Calculated properties

Formula, Symmetry, System, Functional, Remark, Result
2H-S2W, "P6_3/mmc, No. 194", "missing W atom neighboring a Ta-on-W substitution (V_W–Ta_W), 2H polytype, at the measured lattice, charge -1, atom: S with 1 W at 2.37 Å and 1 Ta at 2.40 Å, 2.4 Å from the defect", r2SCAN, -, S Bader charge q (ground state) -0.69 e; shift in the QTAIM atomic charge of S from its value in the defect-free crystal -0.01 e
amorphous In-Ga-Zn oxide (In:Ga:Zn = 5:1:6), -, "O atom (bonded to 2 In and 1 Ga at 1.83 to 2.10 Å), defect-free, quenched sample 5", r2SCAN, such values missed their lab check; a learned potential made the glass, C_Q (e²qQ/h) of ¹⁷O 4.54 MHz; asymmetry parameter η of the electric field gradient tensor 0.39
gas-phase reaction BF(CH3)2 + HF → BF2CH3 + CH4, -, -, ωB97M-V//ωB97X-D3(BJ), this method missed its lab check on activation energies, "Δ‡H at 298 K (singlet PES, referenced to separated reactants) 86.7 kJ/mol"
wurtzite CdSe, -, Re-on-Cd substitution (Re_Cd), G₀W₀@r2SCAN + r2SCAN+rVV10 relaxation energies, "spin-orbit coupling matters here, and is left out; less sure for a partly filled d or f shell; not converged with the cell's size; not checked against measurements", (+2/+1) charge transition level above the VBM 0.94 eV
gas-phase protolysis SiH(N(CH3)2)3 + HCl → SiCl(N(CH3)2)3 + H2, -, -, transition-state theory with Eckart tunneling on PBE0-D3(BJ)//ωB97X-D3(BJ), the same calculation in ωB97M-V missed its lab check on rates, log10 of the high-pressure-limit rate constant (cm³ molecule⁻¹ s⁻¹) at 100 °C -27.8; log10 of the high-pressure-limit rate constant (cm³ molecule⁻¹ s⁻¹) at 200 °C -24.7; log10 of the high-pressure-limit rate constant (cm³ molecule⁻¹ s⁻¹) at 300 °C -22.6; log10 of the high-pressure-limit rate constant (cm³ molecule⁻¹ s⁻¹) at 400 °C -21.2
hexagonal BN, -, "missing N atom neighboring B on the N site (V_N–B_N), at the measured lattice, charge 0, spin 1/2, about Cs symmetry, nucleus: B with 1 N at 1.49 Å and 1 B at 1.63 Å, 1.63 Å from the atom with the most spin", HSE06, "the sign means little, as η is near 1", ¹¹B quadrupolar coupling constant C_Q 3.50 MHz; η_Q 0.99
CF2C(OH)CHC(CF3)OH on Al/Cu-terminated η2-CuAl(001) (axis setting b < c < a), -, -, rev-vdW-DF2, -, minimum bond length from adsorbed-species oxygen to surface aluminum 1.94 Å; minimum bond length from adsorbed-species carbon to surface aluminum 2.09 Å; longest O–C bond in the adsorbed species 1.47 Å; longest C-C bond length in the adsorbate 1.52 Å; longest C–F bond in the adsorbed species 1.40 Å
cyclo[CH(CH2CH3)CH2CH2CH2CH2]_ads → cyclo[C(CH2CH3)CH2CH2CH2CH2]_ads + H_ads at the iridium (100) surface, -, -, RPBE//rev-vdW-DF2, -, TS energy vs. gas-phase reactant 1.40 eV
"overall Ni(s) deposition reaction from NiCl2(g) and SiH4(g), releasing SiCl2(g) and 2 H2(g)", -, -, r2SCAN+rVV10//rev-vdW-DF2, "this method missed its lab check, putting depositions too far uphill", "electronic reaction energy ΔE_r -0.99 eV; free energy change of the reaction at 200 °C, 1 bar of each gas -1.53 eV; free energy change of the reaction at 300 °C, 1 bar of each gas -1.62 eV; free energy change of the reaction at 400 °C, 1 bar of each gas -1.72 eV"
an adlayer of atomic N on Al/Ru-terminated RuAl(110), -, 1.01 nm² cell, rev-vdW-DF2, not checked against measurements; lies above a mixture of thinner and denser layers in rev-vdW-DF2, "E_f per adsorbate at 8.9 nm⁻² (average, referenced to N2(g)) -0.32 eV; E_f per adsorbate at 9.9 nm⁻² (average, referenced to N2(g)) -0.14 eV"
reaction Rh(acac)(cod)* → Rh(acac)* + cod* on Rh(100), -, "acac: acetylacetonate, cod: 1,5-cyclooctadiene", optB88-vdW//rev-vdW-DF2, this method puts whole depositions too far uphill, reaction energy at infinite separation of the adsorbed species 0.05 eV
NTi, "Fm-3m, No. 225", "ordered alloy formed by replacing 1 out of every 8 Ti atoms with Cr, neutral Ti7CrN8 cell of symmetry Fm-3m, in tension along [100], other stresses relaxed", r2SCAN, the magnetic moment jumps along the path, transverse strain along [010] at 1% tensile strain -0.2 %; transverse strain along [010] at 2.5% tensile strain -0.4 %; transverse strain along [010] at 5% tensile strain -0.8 %; transverse strain along [010] at 6.2% tensile strain -1.0 %; transverse strain along [010] at 7% tensile strain -1.1 %
gaseous SnF4(OH2), -, name: aquatetrafluorotin, binary-encounter-Bethe (BEB) theory on Hartree-Fock orbitals with an ωB97M-V threshold, this method missed its lab check; its ionization threshold is unsure, peak total electron-impact ionisation cross-section 8.43 Å²
amorphous In-Ga mixed oxide with a molar In-to-Ga ratio of 2:1, -, "O atom (bonded to 2 In and 1 Ga; 2.45 Å from the defect) at interstitial H (charge -1; as a hydroxyl; nearest metals Ga at 2.6 Å, In at 2.7 Å, In at 2.7 Å, In at 2.8 Å and Ga at 3.0 Å)", LAK on r2SCAN geometries, "such values missed their lab check; a learned potential made the glass; it may ionize in a larger cell; metals trap two of the electrons, and in HSE06 such forms are almost never as stable as charge +1", C_Q (e²qQ/h) of ¹⁷O 4.44 MHz
interstitial Ir atom in hydrogenated amorphous silicon containing 10 at.% hydrogen, -, "charge state q = +1, lowest-energy site per supercell, averaged over supercells", r2SCAN, this method missed its lab check; a learned potential made the glass, separation of the iridium atom from its closest neighbor 2.33 Å
the gas-phase ligand exchange Pt(CH3)2(cod) + SiH2I2 → Pt(CH3)(cod)I + SiH2ICH3, -, "cod: 1,5-cyclooctadiene", PW6B95-D3(BJ)//ωB97X-D3(BJ), "not checked against measurements; part of the path wasn't followed, so the barrier may be higher", H(TS) − ΣH(isolated starting reactants) at 298 K for step 2 of 2 on the singlet path 63.8 kJ/mol